DFT results

Formula, Symmetry, Case, Functional, Remark, Result
4H-silicon carbide, -, "Al substituting for Si paired with Al substituting for Si (AlSi–AlSi), 4H polytype, charge 0, spin 1, on the quasi-cubic site of Si and the quasi-cubic site of Si, about Cs symmetry, nucleus: Si with 4 C at 1.84 to 1.89 Å, 1.84 Å from the atom with the most spin", HSE, the ground state is unsure; probably depends on the cell's size, site spin magnetisation (Voronoi-cell integration) 0.004 electrons; s-orbital spin population in the atom's PAW sphere -0.003 electrons; p-projected spin magnetization within the atom's PAW sphere -0.002 electrons; N_d↑ − N_d↓ in the atom's PAW sphere 0.011 electrons
monoclinic hafnium oxide, #14, "Si substituting for Hf paired with W substituting for Hf (SiHf–WHf), charge -1, spin 1/2, about C1 symmetry, nucleus: Si with 3 O at 1.67 to 1.70 Å, part of the defect, 4.2 Å from the atom with the most spin", r2SCAN on HSE06 geometries, may be spin-contaminated, site spin magnetisation (Voronoi-cell integration) -0.600 electrons
α-germanium, -, "substitutional In dopant paired with a substitutional S dopant (InGe–SGe), at the measured lattice, charge 0, spin 1/2, about C3v symmetry, nucleus: Ge with 3 Ge at 2.45 Å and 1 S at 2.47 Å, with the most spin, mean of 3 alike", r2SCAN on HSE06 geometries, the cell is far too small for this state; sensitive to the k-mesh, site spin magnetisation (Voronoi-cell integration) 0.121 electrons
c-silicon, -, "substitutional Au dopant paired with a substitutional Ge dopant (AuSi–GeSi), charge +1, spin 1, about Cs symmetry, nucleus: Si with 3 Si at 2.34 to 2.36 Å and 1 Au at 2.43 Å, 2.43 Å from the atom with the most spin", HSE, the ground state is unsure, site spin magnetisation (Voronoi-cell integration) 0.274 electrons; s-orbital spin population in the atom's PAW sphere 0.012 electrons; p-projected spin magnetization within the atom's PAW sphere 0.103 electrons; N_d↑ − N_d↓ in the atom's PAW sphere 0.004 electrons